Computed values

rutile TiO2 (space group P4_2/mnm), vacancy–Al complex (Vac(O)–Al(Ti)), charge +2, spin 1/2, about C1 symmetry, nucleus: Ti with 6 O at 1.80 to 2.20 Å, 2.2 Å from the atom with the most spin / hybrid DFT (HSE06) / ⁴⁷Ti principal hyperfine coupling constant (smallest in magnitude): 2.08 MHz / principal value of A(⁴⁷Ti) with the second-largest magnitude: 2.34 MHz / ⁴⁷Ti hyperfine matrix eigenvalue with the largest absolute value: 2.73 MHz / core spin-polarisation contribution to the ⁴⁷Ti Fermi contact term: -0.57 MHz